Simulation summary

RPBE//r2SCAN+rVV10 run on bare amorphous InGaZnO4, etch step HF(g) → F (on 1 Ga) + H (on 1 O) (HF splitting its H-F bond, starting over Ga and O), 1.16 nm² cell (remark: not checked against measurements; one patch of a glass that a learned potential made; other bonds change too) finished: energy of the lowest-lying product found for the same dissociation relative to the separated reactants (connectivity may differ from that written) = -0.81 eV
transition-state theory on HSE06-D3(BJ)//r2SCAN+rVV10 run on methylated amorphous SiO2 (a model of SiOCH), with 2.8 Si-CH3 and 1.4 OH per nm², carrying the product of O-H* + Ru(EtCp)2 → O-Ru(EtCp)* + EtCpH, H2 adsorbed, 1.45 nm² cell (remark: not checked against measurements; one patch of a glass that a learned potential made; the precursor's own reaction is doubtful; the slab may have a lower form) finished: E_a(molecular desorption, 250 °C) in the Arrhenius rate law = 0.43 eV, 150 °C rate constant for desorption as the intact molecule, as log10(k/s⁻¹) = 10.1, 250 °C rate constant for desorption as the intact molecule, as log10(k/s⁻¹) = 11.1, 350 °C rate constant for desorption as the intact molecule, as log10(k/s⁻¹) = 11.8, 450 °C rate constant for desorption as the intact molecule, as log10(k/s⁻¹) = 12.2